Simulation summary

Compound & Case & Method & Remark & ¹⁷O quadrupole coupling C_Q (eQV_zz/h) [MHz] \\
\hline
InGaZnO$_4$ quenched into the amorphous state at 3 K ps⁻¹ & O atom (bonded to 2 In, 1 Ga and 1 Zn; 3.17 Å from the defect) at an O vacancy (charge +2; the missing O was bonded to 1 In, 2 Ga and 1 Zn; nearest metals In at 2.2 Å, Zn at 2.4 Å, Ga at 2.5 Å, Ga at 2.8 Å and In at 3.1 Å) & HSE06 on r2SCAN geometries & such values missed their lab check; a learned potential made the glass & 4.41 \\